Compound	Space group	System	Theory	Remark	Result
monoclinic Ni₃PrSb₂	C2/m	-	DFT (r2SCAN)	-	volume 18.1 Å³/atom
LaSc3Se6	P21/m	-	r2SCAN+rVV10	-	shear modulus 35 GPa; Young's modulus 90 GPa
brownmillerite-type AlCa₂MnO₅	-	temperature: 1000	self-consistent phonons (a learned potential corrected by r2SCAN, on DFT's structure as the potential relaxed it when warm)	-	lowest static frequency in the superlattice at 1000 K by SCPH in a potential corrected to r2SCAN 72 cm⁻¹; static frequency of the softest mode that doubles the cell at 1000 K by SCPH in a potential corrected to r2SCAN 72 cm⁻¹; static frequency of the lowest optical mode at Γ at 1000 K by SCPH in a potential corrected to r2SCAN 101 cm⁻¹; anharmonicity σ, with zero-point motion, at 1000 K by SCPH in a potential corrected to r2SCAN 0.39; volume at 1000 K by SCPH in a potential corrected to r2SCAN 12.35 Å³ per atom; vibrational free energy at 1000 K by SCPH in a potential corrected to r2SCAN -204.1 meV per atom
Sr6ScGa(BO3)6	R-3	-	hybrid DFT (HSE06)	-	calculated least direct gap 6.83 eV
orthorhombic AlNZr₃	Cmcm	-	DFT (r2SCAN)	-	elongation of the equilibrium shape 1.01; flatness of the equilibrium shape 1.05; share of the equilibrium shape on its main form of face 29 %; mean surface energy of the equilibrium shape 1.98 J/m²; formation energy of a 5 nm particle -0.822 eV per atom; sphericity of the equilibrium shape 0.95
Mn2Co4GaGe	R-3m	-	DFT (r2SCAN)	47% if the elements aren't told apart	share of the equilibrium shape on its main form of face 24 %
PtGeSe	Pca21	-	HSE06+D3	-	formation energy -0.70 eV/atom
hexagonal Ga₃Pu	P6₃/mmc	-	DFT (r2SCAN)	-	magnetic moment 0.00 μB/atom